Compound  Case  Method  Remark  ETS relative to the gas-phase reactant [eV]
dissociation of adsorbed SiH₄ into adsorbed SiH₃ and H on Br-precovered Mo(110) (6.2 Br atoms per nm²)  1.12 nm² of surface per periodic cell  RPBE//rev-vdW-DF2  -  -0.28
the reaction Al(acac)(CH3)2* → Al(CH3)2* + acac* on Rh(111)  acac: acetylacetonate  rev-vdW-DF2  this method missed its lab check  -1.09
reaction AlCpI2* → AlI2* + (Cp)* on Al-terminated θ-CuAl2(001)  -  rev-vdW-DF2  this method missed its lab check  -1.66
the reaction SiI3OC(CH3)(CHC(CH3)(O))* → SiI2OC(CH3)(CHC(CH3)(O))* + I* on Si-terminated IrSi(011) (axes b < a < c)  -  r²SCAN+rVV10//rev-vdW-DF2  the same calculation in rev-vdW-DF2 missed its lab check; the barrier may be too low, as DFT didn't follow the whole path  -2.38
reaction Ru(EtCp)2* → Ru(EtCp)* + (EtCp)* on Ru/Si-terminated CsCl-type RuSi(110)  -  RPBE//rev-vdW-DF2  the saddle is mainly another motion than the bond's breaking  3.11
reaction Sc(acac)3* → Sc(acac)2* + acac* on Al/Sc-terminated Al3Sc(111)  acac: acetylacetonate  RPBE//rev-vdW-DF2  DFT didn't follow the whole path  0.96
SiCl₃N(CH₃)₂* -> SiCl₂N(CH₃)₂* + Cl* on PtSi(011) with Si termination, in the b < a < c setting  -  RPBE//rev-vdW-DF2  -  1.12
SiCl₂F₂* → SiCl₂F* + F* on the Si-terminated NiSi₂(111) surface  -  RPBE//rev-vdW-DF2  DFT didn't follow the whole path  1.38